First-principles data

| Compound | Case | Theory | Result |
|---|---|---|---|
| the product complex of the gas-phase ligand exchange Ti(C2H5)Cl3 + Zn(C2H5)2 → Ti(C2H5)2Cl2 + Zn(C2H5)Cl | singlet | ωB97X-D3(BJ) | Zn-Cl distance (bond that the reaction forms) 2.32 Å; Zn-Cl Mayer bond order (bond that the reaction forms) 0.50 |
| MoOCl3 + Zn(C2H5)2 → MoO(C2H5)Cl2 + Zn(C2H5)Cl ligand-exchange transition state in the gas phase | doublet pathway | ωB97X-D3(BJ) | Zn-Cl distance (forming bond) 3.14 Å; Zn-Cl Mayer bond order (forming bond) 0.04 |